2H-MoS2 in P63/mmc, Bi on Mo's site / DD-RSH-CAM / dNN(Bi–S) at q = 0: 2.58 Å / Bi displacement from the ideal lattice site, charge state 0: 0.08 Å / dNN(Bi–S) at q = -1: 2.59 Å / Bi displacement from the ideal lattice site, charge state -1: 0.09 Å / dNN(Bi–S) at q = -2: 2.62 Å / Bi displacement from the ideal lattice site, charge state -2: 0.03 Å